Task: estimate the mBJ result for gallium sesquisulfide [No. 109].
Answer: mean electron mass 0.42 electron masses

Q: What does DFT (r2SCAN) give for Pd3NbGe2 [No. 194]?
A: The energy of formation is -0.33 eV per atom.

Task: estimate the PET-MAD-S 1.6+D3(BJ) (machine-learned potential) result for C14H24Si2 [No. 12].
Answer: energy of formation -0.11 eV per atom

Q: What does DFT-PBEsol give for Ni2PtFeMn2 [No. 99]?
A: The volume is 12.3 Å³ per atom.